Computed values

r2SCAN+rVV10 gives an antiparallel bilayer of MgCl2 on H-MoTe2 sliding from AbA BaC to AbA CbA stacking (sites lettered from the bottom, anions in capitals, strained to a common lattice) (remark: not checked against measurements) a lattice constant of 3.562 Å, a biaxial strain of the H-MoTe2 layer of 0.72 %, a biaxial strain of the MgCl2 layer of -1.41 %, a change in the electrostatic potential step (vacuum above minus below) of 23.1 mV, a switchable 2D polarization (half the magnitude of the change in the vertical dipole per area) of 0.102 pC/m and an interlayer binding energy (in AbA BaC stacking) of 14.11 meV/Å².
DFT (LDA) predicts that a trilayer with WSe$_2$ outer layers, a MoSe$_2$ middle layer and an AbA CaC AbA arrangement (sites lettered from the bottom, anions in capitals, strained to a common lattice) (remark: not checked against measurements) has a lattice constant of 3.250 Å, an electrostatic potential step (vacuum above minus below) of 0.0 mV and an out-of-plane 2D polarization (positive upward) of 0.000 pC/m.
optB86b-vdW gives few-layer WSe$_2$ (N = 3) with AbA CaC AcA stacking order (sites lettered from the bottom, anions in capitals) (remark: not checked against measurements) a lattice constant (fixed at the lone layer's) of 3.297 Å, an interlayer binding energy (per interface) of 25.04 meV/Å², an electrostatic potential step (vacuum above minus below) of 50.7 mV and an out-of-plane 2D polarization (positive upward) of 0.449 pC/m.
optB86b-vdW gives a 4-layer stack of H-MoTe2 in AbA BcB AbA BaB stacking (sites lettered from the bottom, anions in capitals) (remark: not checked against measurements) a lattice constant (fixed at the lone layer's) of 3.518 Å, an interlayer binding energy (per interface) of 25.30 meV/Å², an electrostatic potential step (vacuum above minus below) of -0.3 mV and an out-of-plane 2D polarization (positive upward) of -0.003 pC/m.
optB86b-vdW predicts that a 0°-aligned InSe bilayer with one layer shifting laterally from AbbA BccB to AbbA CaaC registry (at +1% biaxial strain, sites lettered from the bottom, anions in capitals) (remark: not checked against measurements) has a lattice constant (fixed at the lone layer's with this strain) of 4.062 Å, a change in the electrostatic potential step (vacuum above minus below) of 8.9 mV, a switchable 2D polarization (half the magnitude of the change in the vertical dipole per area) of 0.039 pC/m, a 2D elastic constant C11 of one layer of 49.5 N/m and a 2D elastic constant C12 of one layer of 12.5 N/m.
rev-vdW-DF2 predicts that 3-layer GaS with AbbA BccB CaaC stacking (sites lettered from the bottom, anions in capitals) (remark: not checked against measurements) has a lattice constant (fixed at the lone layer's) of 3.600 Å, an interlayer binding energy (per interface) of 15.86 meV/Å², an electrostatic potential step (vacuum above minus below) of -32.5 mV and an out-of-plane 2D polarization (positive upward) of -0.288 pC/m.
r2SCAN+rVV10 predicts that an antiparallel bilayer of PtS2 on HfS2 sliding from AbC AcB to AbC BaC stacking (sites lettered from the bottom, anions in capitals, strained to a common lattice) (remark: not checked against measurements) has a lattice constant of 3.574 Å, a biaxial strain of the HfS2 layer of -1.47 %, a biaxial strain of the PtS2 layer of 1.31 %, a change in the electrostatic potential step (vacuum above minus below) of -118.2 mV, a switchable 2D polarization (half the magnitude of the change in the vertical dipole per area) of 0.523 pC/m and an interlayer binding energy (in AbC AcB stacking) of 18.08 meV/Å².
DFT (LDA) gives 6L WS$_2$ (AbA/BcB/CaC/AbA/BcB/CaC) (sites lettered from the bottom, anions in capitals) (remark: not checked against measurements) a lattice constant (fixed at the lone layer's) of 3.131 Å, an electrostatic potential step (vacuum above minus below) of -396.4 mV and an out-of-plane 2D polarization (positive upward) of -3.510 pC/m.
rev-vdW-DF2 gives a parallel bilayer of boron phosphide on MoS2 sliding from AbA Bc to AbA Ca stacking (sites lettered from the bottom, anions in capitals, strained to a common lattice) (remark: not checked against measurements) a lattice constant of 3.188 Å.
optB86b-vdW predicts that few-layer MoS$_2$ (N = 3) in the AbA BaB AbA configuration (sites lettered from the bottom, anions in capitals) (remark: not checked against measurements) has a lattice constant (fixed at the lone layer's) of 3.161 Å, an interlayer binding energy (per interface) of 25.30 meV/Å², an electrostatic potential step (vacuum above minus below) of 0.0 mV and an out-of-plane 2D polarization (positive upward) of 0.000 pC/m.
DFT (LDA) gives a bilayer of WSSe (S-W-Se from the bottom) on WSe2 sliding from AbA BcB to AbA CaC stacking (sites lettered from the bottom, anions in capitals, strained to a common lattice) (remark: not checked against measurements) a lattice constant of 3.220 Å, a change in the electrostatic potential step (vacuum above minus below) of 164.7 mV, a switchable 2D polarization (half the magnitude of the change in the vertical dipole per area) of 0.729 pC/m, a sliding barrier (out of AbA BcB stacking) of 23.97 meV per unit cell, a sliding barrier per area (out of AbA BcB stacking) of 2.670 meV/Å² and a sliding barrier (out of AbA CaC stacking) of 14.46 meV per unit cell.
optB86b-vdW predicts that a parallel bilayer of HfSe2 sliding from AbC AbC to AbC BcA stacking (sites lettered from the bottom, anions in capitals) (remark: not checked against measurements) has a lattice constant (fixed at the lone layer's) of 3.728 Å.
DFT (LDA) predicts that a bilayer of α-In2Se3-type Ga2Se3 (fourfold side down) on α-In2Se3-type Ga2Se3 (fourfold side up) sliding from AcBbA BcCaB to AcBbA CaAbC stacking (sites lettered from the bottom, anions in capitals) (remark: not checked against measurements) has a lattice constant (fixed at the lone layer's) of 3.736 Å, a change in the electrostatic potential step (vacuum above minus below) of 57.4 mV, a switchable 2D polarization (half the magnitude of the change in the vertical dipole per area) of 0.254 pC/m, a peak interlayer shear stress of 301 MPa, a 2D elastic constant C11 of one layer of 96.1 N/m and a 2D elastic constant C12 of one layer of 38.0 N/m.
DFT (LDA) predicts that a stack of two antiparallel PtS$_2$ monolayers slipping from the AbC AcB to the AbC BaC stacking sequence (at -2% biaxial strain, sites lettered from the bottom, anions in capitals) (remark: not checked against measurements) has a lattice constant (fixed at the lone layer's with this strain) of 3.448 Å, a change in the electrostatic potential step (vacuum above minus below) of -275.2 mV, a switchable 2D polarization (half the magnitude of the change in the vertical dipole per area) of 1.218 pC/m, a sliding barrier of 27.30 meV per unit cell, a sliding barrier per area of 2.651 meV/Å² and a peak interlayer shear stress of 687 MPa.
optB86b-vdW predicts that a bilayer of H-WSTe (S-W-Te from the bottom) on WSe2 sliding from AbA BaB to AbA CbC stacking (sites lettered from the bottom, anions in capitals, strained to a common lattice) (remark: not checked against measurements) has a lattice constant of 3.320 Å, a change in the electrostatic potential step (vacuum above minus below) of -34.5 mV and a switchable 2D polarization (half the magnitude of the change in the vertical dipole per area) of 0.153 pC/m.
optB86b-vdW predicts that a stack of two antiparallel PtSe$_2$ monolayers slipping from the AbC AcB to the AbC BaC stacking sequence (under a vertical pressure of 4 GPa, sites lettered from the bottom, anions in capitals) (remark: not checked against measurements) has a lattice constant (fixed at the lone layer's) of 3.710 Å, a change in the electrostatic potential step (vacuum above minus below) of -243.1 mV, a switchable 2D polarization (half the magnitude of the change in the vertical dipole per area) of 1.076 pC/m, a 2D elastic constant C11 of one layer of 72.1 N/m and a 2D elastic constant C12 of one layer of 20.2 N/m.
rev-vdW-DF2 predicts that an antiparallel bilayer of CdI2-type CaCl2 on InSe sliding from AbbA BaC to AbbA CbA stacking (sites lettered from the bottom, anions in capitals, strained to a common lattice) (remark: not checked against measurements) has a lattice constant of 4.048 Å, a change in the electrostatic potential step (vacuum above minus below) of 81.3 mV and a switchable 2D polarization (half the magnitude of the change in the vertical dipole per area) of 0.360 pC/m.
r2SCAN+rVV10 predicts that 2L α-In$_2$Se$_3$ (tetrahedral sides inward, AcBbA/BcCaB → AcBbA/CaAbC sliding) (under a vertical pressure of 1 GPa, sites lettered from the bottom, anions in capitals) (remark: not checked against measurements; a layer's own planes slip at some shifts, so it may keep its form only by symmetry) has a lattice constant (fixed at the lone layer's) of 4.028 Å, a change in the electrostatic potential step (vacuum above minus below) of 5.3 mV, a switchable 2D polarization (half the magnitude of the change in the vertical dipole per area) of 0.024 pC/m and a peak interlayer shear stress of 490 MPa.
rev-vdW-DF2 predicts that bilayer BN (0° twist, sliding from Ab Bc to Ab Ca) (at +4% biaxial strain, sites lettered from the bottom, anions in capitals) (remark: not checked against measurements) has a lattice constant (fixed at the lone layer's with this strain) of 2.609 Å, a change in the electrostatic potential step (vacuum above minus below) of -326.3 mV, a switchable 2D polarization (half the magnitude of the change in the vertical dipole per area) of 1.445 pC/m, a 2D elastic constant C11 of one layer of 221.4 N/m and a 2D elastic constant C12 of one layer of 25.2 N/m.
optB86b-vdW gives a stack of two antiparallel SnSe$_2$ monolayers slipping from the AbC AcB to the AbC BaC stacking sequence (sites lettered from the bottom, anions in capitals) (remark: not checked against measurements) a lattice constant (fixed at the lone layer's) of 3.831 Å, a change in the electrostatic potential step (vacuum above minus below) of -60.0 mV, a switchable 2D polarization (half the magnitude of the change in the vertical dipole per area) of 0.266 pC/m, a 2D elastic constant C11 of one layer of 62.9 N/m and a 2D elastic constant C12 of one layer of 15.0 N/m.
DFT (LDA) gives a 5-layer stack of GaSe in AbbA BccB CaaC AbbA BccB stacking (sites lettered from the bottom, anions in capitals) (remark: not checked against measurements) a lattice constant (fixed at the lone layer's) of 3.706 Å, an electrostatic potential step (vacuum above minus below) of -119.5 mV and an out-of-plane 2D polarization (positive upward) of -1.058 pC/m.
rev-vdW-DF2 gives a stack of two antiparallel ZrSe$_2$ monolayers slipping from the AbC AcB to the AbC BaC stacking sequence (under a vertical pressure of 8 GPa, sites lettered from the bottom, anions in capitals) (remark: not checked against measurements) a lattice constant (fixed at the lone layer's) of 3.768 Å, a change in the electrostatic potential step (vacuum above minus below) of -163.6 mV, a switchable 2D polarization (half the magnitude of the change in the vertical dipole per area) of 0.724 pC/m, a 2D elastic constant C11 of one layer of 67.3 N/m and a 2D elastic constant C12 of one layer of 12.7 N/m.
r2SCAN+rVV10 gives a CuInP2S6-type monolayer of CuInP2Se6 (relaxed from a polar start, dipole pointing up) (remark: another form is lower than the polar one) a lattice constant of 6.416 Å.
optB86b-vdW gives a bilayer of MoSSe (S-Mo-Se from the bottom) on MoSe2 sliding from AbA BaB to AbA CbC stacking (sites lettered from the bottom, anions in capitals, strained to a common lattice) (remark: not checked against measurements) a lattice constant of 3.257 Å, a change in the electrostatic potential step (vacuum above minus below) of -20.4 mV and a switchable 2D polarization (half the magnitude of the change in the vertical dipole per area) of 0.090 pC/m.